Compound  Space group  Case  Functional  Remark  Calculated energy band gap [eV]  experimental value
Pt6IrMn  I4/mmm, #139  (001)-plane biaxial strain: -1.2%  HISS  -  0.00  -
In3Co2Zr3  P-62m, #189  -  TASK  -  0.00  -
Rh2CoBi  I4/mmm  -  r2SCAN  -  0.00  -
Ge4Si3  R3m, #160  -  SCAN  -  0.60  -
AlCuZr  P-62m, #189  -  HSE06  -  0.00  -
Ga3InSbAs3  P1, #1  in the unit cell of InAl3SbAs3  MS1  doubtful: the gap is so narrow that the bands may be crossed or inverted  0.06  -
Pb2FeHfO6  Fm-3m, #225  -  LDA  -  0.00  -
Cu4In4Se7S  Imm2  -2.4% uniaxial strain along [010]  HSE06  -  0.73  -
LiH3N3C3Se3Cl  R3m  -  PBEsol  -  0.84  -
VGe2  P6222  +2% biaxial strain in the (0001) plane  PBEsol  -  0.00  -
zirconium trisulphide  Cmcm, #63  at p = 1.5 GPa  DD-r2SCANH  -  1.97  ZrS3 (monoclinic, P21/m) at ambient pressure: optical gap 2.17 eV (single crystal, optical transmission)
TaGaBa2O6  Fm-3m, #225  -  HSE06@PBE  -  5.80  -